{"formula": "Zr3Ti3Ge2Si", "sg": "P-62m", "case": "(10-10) face, 18.2 Å film", "xc": "r²SCAN", "surface energy [J/m²]": 2.25}
{"formula": "PdAl2", "sg": "Pnma", "case": "Au(Pd), 1 in 8", "xc": "optB88-vdW", "density of states within about 0.4 eV of the Fermi level [states/eV per atom]": 0.240}
{"formula": "Ba3Sr5Ca2Zn2", "sg": "Imm2", "xc": "MS-B86bl", "remark": "doubtful: it includes the strain energy of another functional's geometry", "energy of mixing from Ba4CaZn and Sr4CaZn in the P4/mmm structure [meV/atom]": -4.347}
{"formula": "Cr3Si-type Nb3Rh", "case": "Pd(Nb), 1 in 24", "xc": "HSE06", "substitution energy [eV]": 0.29}
{"formula": "AgZn5", "sg": "P-62m", "case": "neutral Zn-on-Ag antisite, 36-atom cell, Zn-rich", "xc": "PET-OMat-S (machine-learned potential)", "formation energy [eV]": -0.03}
{"formula": "ZrPtSi", "sg": "Pnma", "case": "In substituting for Si, 1 in 8", "xc": "TPSS", "remark": "doubtful: it includes the strain energy of another functional's geometry", "substitution energy [eV]": 2.27}
{"formula": "Co2NiAl", "sg": "R3m", "case": "Zn(Al) (next to 6 Al and 6 Co), 12.5% Zn", "xc": "PBEsol", "lattice constant a [Å]": 2.556, "lattice constant c [Å]": 47.30, "mean distance from the doped site to its 12 nearest neighbours [Å]": 2.532, "change in volume per atom [%]": -0.052}
{"formula": "AgCuPS4", "sg": "I-4", "case": "Ge substituting for P, 1 in 5", "xc": "r²SCAN+D3(BJ)-ATM", "substitution energy [eV]": 0.66}